Calculated properties

compound  space group  system  functional  remark  result
Al3CuTaHf  R3m, no. 160  -  r2SCAN, from the Fermi surface  -  average plasma frequency 2.75 eV
InCu4Sc  F-43m, no. 216  -  DFT-LDA  -  B_0 146 GPa
Ag7Se4O12  P1, no. 1  -  r²SCAN  -  volume 14.9 Å³/atom
Hf4LaBa2TlO12  Pm, no. 6  -  G₀W₀@r2SCAN  -  calculated difference between the direct and fundamental G0W0 band gaps without excitonic effects 0.17 eV
TaTi2Ge2C2  P-3m1, no. 164  -  r²SCAN  -  modulus of rigidity (G) 117 GPa; E-modulus 290 GPa
CoAl32N31  P-43m  -  r²SCAN  -  net magnetization 0.00 μ_B/atom
Ba6PtBi2  Immm  -  r2SCAN+rVV10  -  net magnetization 0.00 μ_B/atom
HfCoN2  P3m1, no. 156  -  r²SCAN  -  B_0 195 GPa
NiCoMnGe  F-43m, no. 216  -  r²SCAN  -  ρ_calc 8.43 g/cm³; E_coh 4.41 eV atom⁻¹; D(E_F) 0.25 per eV per atom
TbH2Cl  R-3m, no. 166  -  HSE06+D3  4f moments left out  net magnetization 0.00 μ_B/atom
Fe2MnMg2H10  P1, no. 1  -  r²SCAN  -  volume 7.1 Å³/atom
TaTi2Zr2AlN6  C2/m, no. 12  -  r²SCAN  -  enthalpy of formation -1.62 eV atom⁻¹
MoV3Ta3Se14  R3, no. 146  -  HSE  -  calculated E_g^dir 0.74 eV
Ti8ScO6  P-3m1, no. 164  -  r²SCAN  -  ρ_calc 5.09 g/cm³; energy relative to the most stable decomposition products 151 meV atom⁻¹; E_coh 6.16 eV atom⁻¹; D(E_F) 0.54 per eV per atom
Mo36N19  Cm, no. 8  -  r²SCAN  -  energy relative to the most stable decomposition products 19 meV atom⁻¹; D(E_F) 0.45 per eV per atom
YRbCs2H5F  I4mm, no. 107  (100) slab  r²SCAN  -  surface energy per unit area 0.24 J/m^2